{"compound": "Sc3Sn7", "space_group": "#65", "method": "r2SCAN", "plasma frequency ω_p [eV]": 3.88, "r.m.s. Fermi speed [×10⁵ m/s]": 6.28, "product of resistivity and mean free path [×10⁻¹⁶ Ω m²]": 22.2, "lowest free-carrier plasma energy [eV]": 2.83, "ħω_p (max) [eV]": 4.39, "resistivity × MFP along the best axis [×10⁻¹⁶ Ω m²]": 17.9}
{"compound": "Sc2NiRh", "space_group": "Fm-3m", "method": "r2SCAN", "plasma frequency ω_p [eV]": 5.86, "r.m.s. Fermi speed [×10⁵ m/s]": 5.88, "product of resistivity and mean free path [×10⁻¹⁶ Ω m²]": 8.83}
{"compound": "W2B3", "space_group": "#44", "method": "r2SCAN", "plasma frequency ω_p [eV]": 5.61, "r.m.s. Fermi speed [×10⁵ m/s]": 6.81, "product of resistivity and mean free path [×10⁻¹⁶ Ω m²]": 11.0, "lowest free-carrier plasma energy [eV]": 5.40, "ħω_p (max) [eV]": 5.80, "resistivity × MFP along the best axis [×10⁻¹⁶ Ω m²]": 10.0}
{"compound": "Li2Pd3Ag4", "space_group": "#12", "method": "r2SCAN", "plasma frequency ω_p [eV]": 5.25, "r.m.s. Fermi speed [×10⁵ m/s]": 7.57, "product of resistivity and mean free path [×10⁻¹⁶ Ω m²]": 14.4, "lowest free-carrier plasma energy [eV]": 4.86, "ħω_p (max) [eV]": 5.65, "resistivity × MFP along the best axis [×10⁻¹⁶ Ω m²]": 12.9}